DFT results

Task: estimate the HSEsol result for Ga$_2$Pd$_9$Ta (I4/mmm) (I4/mmm configuration, 67% heteroatomic pairs) (remark: doubtful: it includes the strain energy of another functional's geometry).
Answer: E − E(P4/mmm ordering) 20.93 meV/atom

Task: estimate the PET-OMat-S (machine-learned potential) result for Zn$_2$IrSc$_3$ (I4/mmm) (I4/mmm configuration, 56% heteroatomic pairs).
Answer: E − E(P4/mmm ordering) -15.66 meV/atom

Task: estimate the PET-MAD-S 1.6 (machine-learned potential) result for Mg$_3$AuRh$_4$ (Cmmm).
Answer: E − E(P4/mmm ordering) 2.653 meV/atom

Task: estimate the HSE06 result for Pd$_2$ZrMg (I$\bar{4}$m2) (remark: doubtful: it includes the strain energy of another functional's geometry).
Answer: E − E(P4/mmm ordering) 21.91 meV/atom

Task: estimate the PET-OMat-S (machine-learned potential) result for InGaAs2 (Fd-3m).
Answer: E − E(P4/mmm ordering) -31.00 meV/atom

Task: estimate the RPA@r2SCAN result for MoTlOF2 (Imma) (Imma order) (remark: doubtful: it includes the strain energy of another functional's geometry).
Answer: E − E(P4/mmm ordering) -28.77 meV/atom

Task: estimate the HSE06 result for Pb4SSeTe2 (P4mm).
Answer: E − E(P4/mmm ordering) -22.06 meV/atom

Q: What does r2SCAN+rVV10 give for Pb2SeTe (R-3m) (remark: doubtful: it includes the strain energy of another functional's geometry)?
A: The E − E(P4/mmm ordering) is -30.33 meV/atom.

Q: What does r2SCAN+SOC give for Ag$_4$HfSc$_3$ (I4/mmm) (I4/mmm configuration, 50% heteroatomic pairs) (remark: doubtful: it includes the strain energy of another functional's geometry)?
A: The E − E(P4/mmm ordering) is 4.478 meV/atom.

Task: estimate the LDA result for CdPb$_3$S$_4$ (Imma) (remark: doubtful: it includes the strain energy of another functional's geometry).
Answer: E − E(P4/mmm ordering) -12.43 meV/atom

Task: estimate the LDA result for InZrN2 (Fd-3m) (remark: doubtful: it includes the strain energy of another functional's geometry).
Answer: E − E(P4/mmm ordering) 50.19 meV/atom

Task: estimate the optPBE-vdW result for Cu2PtNiAl4 (Pmmm) (remark: doubtful: it includes the strain energy of another functional's geometry).
Answer: E − E(P4/mmm ordering) 9.380 meV/atom